r²SCAN with a full core hole predicts that an O atom (of a hydroxyl; neighbours Zn at 2.00 Å (which has 5 O), Zn at 2.05 Å (4 O), In at 2.21 Å (5 O); H at 1.001 Å; 1.0 Å from the defect) at interstitial H (charge +1; as a hydroxyl; nearest metals Zn at 2.4 Å, Zn at 2.4 Å, In at 2.5 Å, Ga at 2.6 Å and Ga at 2.9 Å) in a-InGaZnO4 (cooling rate 3 K/ps) (remark: such values missed their lab check; a learned potential made the glass; includes a lasting rearrangement of the glass) has a shift of the onset of the O K-edge absorption (relative to the same atom without the defect) of 1.86 eV and a shift of the centroid of the O K-edge absorption (relative to the same atom without the defect) of 1.08 eV.